Computed values

low-cristobalite SiO2(101) with 4.9 single silanol groups per square nanometre, reaction O-VO(OiPr)2* + H2O → O-V(OH)2(OiPr)2* (addition across a double bond; following O-H* + VO(OiPr)3 → O-VO(OiPr)2* + iPrOH; the grafted V is bonded to one O of the surface), 1.63 nm² cell; HSE06-D3(BJ)//r2SCAN+rVV10 (remark: not checked against measurements; a higher saddle may lie on the way); surface reaction barrier from the adsorbed reactant, E_act 1.30 eV; transition-state energy relative to the separated reactants 0.58 eV; reverse reaction barrier 0.17 eV
otherwise Cl-passivated Ge(001)-2×1 surface, reaction AsH2C(CH3)3(g) → AsHC(CH3)3* + H* (dissociative adsorption) at the two atoms of one dimer (bare Ge and bare Ge), 2.56 nm² cell; RPBE//r2SCAN+rVV10 (remark: r2SCAN+rVV10 missed its lab check on barriers); surface reaction barrier from the adsorbed reactant, E_act 0.97 eV; transition-state energy relative to the separated reactants 0.22 eV; reverse reaction barrier 0.77 eV